tetragonal SnCuO₂ (P4mm) by PBE+D3(BJ) (remark: doubtful) → density 5.821 g/cm³, lattice constant c 4.128 Å
tetragonal Ca₂MgPbGe₂ (I4̄) by DFT-PBE → density 4.369 g/cm³, mean distance to the nearest neighbour 3.011 Å, lattice constant a 7.035 Å, lattice constant c 14.04 Å
TlGaSTe (Fmmm) by DFT (r2SCAN) → density 6.592 g/cm³, mean distance to the nearest neighbour 2.841 Å, lattice constant a 7.164 Å, lattice constant b 10.56 Å, lattice constant c 11.56 Å, mean distance from the Tl site to its 4 nearest neighbours 2.757 Å
tetragonal CaGeF₄ (P4/nmm) by PBE+D3(BJ) → density 3.775 g/cm³, mean distance to the nearest neighbour 2.137 Å, lattice constant a 4.139 Å, lattice constant c 9.694 Å, mean distance from the Ge site to its 5 nearest neighbours 2.092 Å